DFT results

When Ca2V3O8 in C2/m is calculated with r2SCAN+U, the bulk modulus is 132 GPa.
When LiIn in Fd-3m is calculated with r²SCAN, the density is 5.08 g/cm³, the energy above competing phases is 12 meV/atom, the cohesive energy is 2.35 eV/atom and the states at Fermi level is 0.16 per eV per atom. In experiments on LiIn (Fd-3m), the density is 5.158 g/cm³ (single crystal, 293 K).